1. (110) face of silicon with every top atom singly terminated by hydrogen and a subsequent HF loading of 3.2 nm⁻², recoil ejection of SiH2F from the surface, 5.3 eV center-of-mass recoil of SiH2F along the outward normal, with its Si atom 0.95 Å below the highest atom and 1 Si-Si bond to the substrate, cell area 1.25 nm², T = 0 K, one trajectory: r²SCAN molecular dynamics maximum retarding force on the recoiling SiH2F fragment 2.11 eV/Å, vertical displacement of SiH2F at maximum force 0.950 Å, angle between the SiH2F velocity and the surface normal at the moment of escape 41 deg, translational kinetic energy of SiH2F parallel to the surface at the moment of escape 0.30 eV, internal (rotational + vibrational) kinetic energy of the ejected SiH2F as it comes clear 0.20 eV, kinetic energy Ek of the slab as the SiH2F comes free of the surface 0.76 eV